Computed values

transition-state theory on r2SCAN+rVV10 gives the etch step (*N)2(*NH)Si(OH) + H2O(g) → (*N)(*NH)Si(OH)2 + *NH (H2O breaking the Si-N back bond (to *N)) on β-Si3N4(0001) with surface group densities of 6.0 nm⁻² for OH and 6.0 nm⁻² for NH (periodic slab with a lateral area of 1.50 nm²) (remark: this method missed its lab check on barriers; the surface is metastable, as it has a lower form) a log10 of the rate of crossing the barrier in s⁻¹ (from the gas at 1 Torr, per free site, 25 °C) of -20.9, a log10 of the rate of crossing the barrier in s⁻¹ (from the gas at 1 Torr, per free site, 250 °C) of -11.3, a log10 of the rate of crossing the barrier in s⁻¹ (from the gas at 1 Torr, per free site, 600 °C) of -6.0, a log10 of the rate constant of crossing the barrier in s⁻¹ (from the adsorbed state, 25 °C) of -20.0, a log10 of the rate constant of crossing the barrier in s⁻¹ (from the adsorbed state, 250 °C) of -6.2 and a log10 of the rate constant of crossing the barrier in s⁻¹ (from the adsorbed state, 600 °C) of 1.1.